InPd5Se (#123) by r2SCAN+rVV10 → calculated band gap 0.00 eV
Rb2HgAsBr6 (Fm-3m), (211) surface by r2SCAN+rVV10 → work function 4.69 eV
AuYSi (#189) by Meep, on r2SCAN → wire-grid extinction ratio at 248 nm 24.2 dB, wire-grid transmittance at 248 nm 45 %
Ac3TlO6 (#36) by r2SCAN+rVV10 → density 8.97 g/cm³, energy above competing phases -10 meV/atom, cohesive energy 6.05 eV/atom
Sc2N (#166) by rev-vdW-DF2 → energy of formation -1.41 eV per atom
Ru2LaC2 (#139) by r2SCAN → shear modulus 61 GPa, Young's modulus 161 GPa
ZnNi6Sb (#225) by r2SCAN → spin polarisation of the current, negative for the minority spin 11 %, lowest plasma frequency of any direction 3.41 eV, highest plasma frequency of any direction 3.41 eV, resistivity times mean free path 16.4 10⁻¹⁶ Ω m², resistivity times mean free path, along the best axis 16.4 10⁻¹⁶ Ω m², resistivity times mean free path, along the worst axis 16.4 10⁻¹⁶ Ω m²
TaGe (#198) by r2SCAN → ratio of the second-greatest to the greatest of the three principal plasma energies 1, share of sunlight that a flat surface absorbs 48 %, transmittance of daylight through a film 10 nm thick 24 %, plasmonic quality −ε1/ε2 at 633 nm 0.00, reflectance at 633 nm 49 %, contrast of the reflectance between polarisations at 633 nm 0 points